Simulation summary

| Compound | Space group | System | Method | Remark | Result |
|---|---|---|---|---|---|
| Ca4As2S | I-42d | - | hybrid DFT (HSE06) | - | formation energy -1.55 eV per atom |
| (001) Hf$_3$NiGe$_3$ surface | C2/m, #12 | no spin | DFT (r2SCAN) | - | surface energy 1.53 J/m² |
| olivine-type NaErGeO$_4$ | - | - | hybrid DFT (HSE06) | - | density 5.70 g/cm³; energy above competing phases -36 meV/atom |
| (0001) Li$_7$NbO$_6$ surface | R3, #146 | - | RPBE | - | adsorption energy of C by RPBE 5.27 eV |
| (001) Ti$_6$GaC$_4$ surface | Cmcm, #63 | - | RPA, on RPBE's structures | - | adsorption energy of CO in the RPA -1.71 eV |
| Cu16Zn8SnGe7S32 | P-42m | - | r²SCANh | - | calculated band gap with spin-orbit coupling 1.45 eV; density 4.43 g/cm³; energy above competing phases 4 meV/atom |
| Cu$_{64}$Cl | Fm$\bar{3}$m, #225 | no spin | DFT (r2SCAN) | - | calculated band gap 0.00 eV |
| SrCa$_2$O$_3$ | P$\bar{3}$m1, #164 | P interstitial defect | r²SCAN, against HSE06's band edges | - | defect's donor level, below the conduction-band bottom 2.28 eV; defect's acceptor level, above the valence-band top 2.80 eV; defect's deepest level, from the nearer band edge 2.42 eV |
| MgCrO4 | C2/m | - | DFT (r2SCAN) | - | density 3.15 g/cm³; energy above competing phases 14 meV/atom; cohesive energy 5.02 eV/atom |
| Sb$_2$TeSe$_2$ | R3m, #160 | - | an optimally tuned hybrid (PBE-based) | - | tuned share of exact exchange at short range 17.7 %; spread of the Wannier function that it's tuned on 4.34 Å² |
| SnHgAg$_{2}$Te$_{2}$S$_{2}$ | C2 | - | DFT (r2SCAN) | - | volume 28.9 Å³ per atom |
| Ca$_2$AgZn$_3$ | Cm, #8 | - | r²SCAN+rVV10 | - | shear modulus 23 GPa; Young's modulus 60 GPa |
| YAuAl | Pnma | - | DFT (r2SCAN) | - | volume 20.7 Å³ per atom |
| Nb2Te | P4/nmm | - | DFT (r2SCAN) | - | logarithmic mean energy of the phonons that couple in r2SCAN 12.5 meV; London penetration depth without defects in r2SCAN 121 nm; coherence length without defects in r2SCAN 14 nm; spread of the superconducting gap over the Fermi surface in r2SCAN 53 %; product of λ and the phonons' mean square energy in r2SCAN 272 meV² |
| ZnSe | - | Ni interstitial defect | the study of a defect (r²SCAN, against HSE06's band edges) | - | defect's formation energy in mid-gap, under the growth that favours it 1.97 eV; interstitial's formation energy in mid-gap, from its element 1.97 eV |
| Ba$_2$Sb$_2$O$_7$ | Imma, #74 | - | hybrid DFT (HSE06) | - | calculated least direct gap 3.28 eV |
| brownmillerite Sr$_2$ScGaO$_5$ | - | - | DD-RSH-CAM with spin-orbit coupling | - | calculated band gap 6.00 eV |
| NaPH$_2$ | C2/c, #15 | - | r²SCAN+rVV10 | - | volume 14.6 Å³ per atom |
| NdRh3B2 | P6/mmm | - | r²SCAN+rVV10 | - | formation energy -0.73 eV per atom |
| Ga4Ge2O8(OH)F3 | Pc | - | DFT (r2SCAN) | - | formation energy -2.12 eV per atom |
| (102) CoNiAl$_2$ surface | P4/mmm, #123 | slab: large | DFT (r2SCAN) | - | adsorption energy of O by r2SCAN -0.81 eV |
| CaLaFeTiO$_6$ | Pc, #7 | neutral O vacancy defect | DFT (r2SCAN) | - | change of the net moment by a vacancy 0.47 μB |
| rutile SnO$_2$ | - | Ni interstitial defect | DFT (r2SCAN) | may include the filling of a band | binding energy of one added Ni atom -3.11 eV |
| (100) Ni$_2$CrSe$_4$ surface | Cm, #8 | - | DFT (r2SCAN) | - | surface energy 0.49 J/m² |
| CeMgSn | Pnma | (001) surface | DFT (PBEsol) | - | surface energy 1.03 J/m² |
| Pr$_{12}$Si$_5$Se$_{28}$ | P1, #1 | - | r²SCAN+rVV10 | 4f moments left out | net magnetic moment 0.00 μB per atom |
| (10$\bar{1}$1) h-ZrRuP surface | P$\bar{6}$2m, #189 | - | DFT (r2SCAN) | - | surface energy 2.05 J/m² |
| (0001) PbBi$_2$Te$_4$ surface | R$\bar{3}$m, #166 | - | HSE06, as a correction to r²SCAN+rVV10 | - | ionisation energy by HSE06 5.09 eV; electron affinity by HSE06 at the most stable face 4.31 eV |
| BaGaAlSe$_4$ | P4/nbm, #125 | - | DD-r²SCANH with spin-orbit coupling | - | excess of the least direct gap over the band gap by DD-r2SCANH 0.00 eV |
| Cu$_3$Ga | Pmmn, #59 | - | DFT (r2SCAN) | - | net magnetic moment 0.00 μB per atom |
| Mo$_3$I$_8$ | P2$_1$/c, #14 | - | r²SCAN+rVV10 | - | calculated band gap 1.72 eV |
| KLaPdO3 | C2/m | - | DFT (r2SCAN) | - | static dielectric constant 13.7 |